| Crystal | Space group | Case | Theory | Result | experiment |
|---|---|---|---|---|---|
| 4H diamond (carbon) | - | - | WC | computed minimum direct band gap 5.277 eV | C (diamond, Fd-3m): smallest direct gap = 7.3 eV |
| hafnium(IV) chloride | P2/c | +1% uniaxial strain along [001] | PBE+D3(BJ) | strain-induced change in total energy 0.058 meV per atom; stress along the uniaxial loading direction (positive for tension) 0.332 GPa | - |